Formula	Space group	Functional	Result	experiment
intermetallic Ta2Ni5	#72	r2SCAN meta-GGA	mean Bader basin volume (Ta) 13.3 Å³; mean Bader basin volume (Ni) 12.1 Å³	-
Cr2SiO4 (chromium(II) orthosilicate)	#70	r²SCAN+U	bulk modulus 117 GPa	bulk modulus = 95 GPa
C8H13CuN5O7	#2	r²SCAN+rVV10	mean Bader charge (Cu) 1.26 e; mean Bader charge (C) 0.96 e; mean Bader charge (O) -1.25 e; mean Bader charge (N) -1.12 e; mean Bader charge (H) 0.42 e	-
As3 Br1 O6 Pb2	#11	r2SCAN meta-GGA	gap slope with pressure -66.1 meV/GPa; computed gap slope with log volume 1.63 eV; computed least direct gap slope with log volume 1.69 eV; hydrostatic bulk modulus 24.6 GPa	-
intermetallic YScPtAg	#99	r2SCAN meta-GGA	states at the Fermi level 0.76 per eV per atom	-
KTlAsSe3	Pmmn	r²SCAN+rVV10	plasma frequency 2.56 eV; rms Fermi velocity 10.6 ×10⁵ m/s; resistivity times mean free path 79.4 ×10⁻¹⁶ Ω m²; lowest plasma frequency 0.21 eV; highest plasma frequency 4.42 eV; resistivity times mean free path along best axis 26.6 ×10⁻¹⁶ Ω m²	-
intermetallic Ti4WCo3	#123	r2SCAN meta-GGA	colour CIELAB (L*) 77; colour CIELAB (a*) 0.00; colour CIELAB (b*) -3; colour CIELAB (C*) 3	-
CmZn3As3	R-3	r2SCAN meta-GGA	sizes of spin moments (with spin-orbit coupling, Cm) 6.57 μB	-
cesium neptunium niobium oxide (CsNpNbO6)	#74	r²SCAN+U	mean Bader charge (Cs) 0.92 e; mean Bader charge (Np) 2.89 e; mean Bader charge (Nb) 2.92 e; mean Bader charge (O) -1.12 e	-
strontium rhodium zinc arsenide (Sr2Rh4ZnAs3)	#115	r2SCAN meta-GGA	width of hyperbolic range 0.00 eV; mean interband ε2 from 800 to 2500 nm 31	-
Hf3Se	Cmcm	r2SCAN meta-GGA	nearest neighbours (Hf–Se) 2.73 Å	-
RbTl2UTe4	P2/m	HSE06 hybrid DFT	computed band gap 0.00 eV	-